{"formula": "orthorhombic K2LiSb", "sg": "Cmcm", "case": "neutral lithium on the antimony site, 32-atom cell", "xc": "r2SCAN", "theoretical widest gap near the Fermi level [eV]": 0.823, "theoretical gap between filled and empty levels [eV]": 0.000}
{"formula": "ZnTeMoO6", "sg": "P21212", "case": "sheet, 2 layers", "xc": "rVV10", "cleavage energy [J/m²]": 0.6}
{"formula": "hexagonal Au13In3", "sg": "P-6m2", "xc": "HSE06", "remark": "doubtful", "density of states within about 0.4 eV of the Fermi level [states/eV per atom]": 0.243}
{"formula": "orthorhombic SrMg5In6", "sg": "Cmmm", "case": "(010) surface, 14.2 Å film", "xc": "HSE06", "remark": "doubtful", "density of states within about 0.2 eV of the Fermi level [states/eV per atom]": 0.397}
{"formula": "monoclinic InGa4As2Sb3", "sg": "Cm", "case": "substitutional selenium on the antimony site (next to 4 Ga), 1 in 9", "xc": "HSE06", "remark": "doubtful", "substitution energy [eV]": 0.2}
{"formula": "lacunar spinel Ti4GaS8", "case": "substitutional bromine on the sulfur site (3-fold site), 3.12% Br", "xc": "SCAN+rVV10", "density of states within about 0.4 eV of the Fermi level [states/eV per atom]": 0.673}
{"formula": "trigonal ordered Ag2Al0.5Ga0.5", "sg": "P321", "xc": "PET-OMat-S (machine-learned potential)", "bulk modulus [GPa]": 86}
{"formula": "monoclinic YFeF6", "sg": "C2/m", "case": "ultrathin sheet, 2 layers", "xc": "LDA", "electron affinity [eV]": 7.3}
{"formula": "tetragonal CaPt4Ge2", "sg": "P42/mnm", "case": "(001) surface, 9.8 Å film", "xc": "r2SCAN", "surface energy [J/m²]": 1.4}
{"formula": "tetragonal CrSi", "sg": "P4/nmm", "case": "neutral interstitial carbon atom, 32-atom cell, Cr-rich", "xc": "r2SCAN", "formation energy [eV]": 2.2}
{"formula": "monoclinic Cd2P3I", "sg": "C2/c", "case": "(010) surface, 9.3 Å film", "xc": "r2SCAN+D3(BJ)+SOC", "remark": "doubtful: it includes the strain energy of another functional's geometry", "surface energy [J/m²]": 0.9}
{"formula": "tetragonal Y8Ge5Te", "sg": "I-4", "case": "neutral native tellurium interstitial, 28-atom cell, from the pure elements", "xc": "r2SCAN", "formation energy [eV]": 0.7}
{"formula": "orthorhombic Mn2PtAg", "sg": "F222", "xc": "PBEsol", "volume [Å³ per atom]": 15}
{"formula": "orthorhombic Mg2NiGa8", "sg": "Cmmm", "case": "substitutional lead on the gallium site (site 2 of 3), 1 in 24", "xc": "r2SCAN", "density of states within about 0.4 eV of the Fermi level [states/eV per atom]": 0.349}
{"formula": "tetragonal PdAuAl4", "sg": "P4/mmm", "case": "(101) surface, 3.4 Å film", "xc": "TM", "remark": "doubtful: it includes the strain energy of another functional's geometry", "surface energy [J/m²]": 1.2}
{"formula": "SiN2", "sg": "Pa-3", "case": "(001) surface, 4.4 Å film", "xc": "HSE06", "theoretical band gap [eV]": 4.5}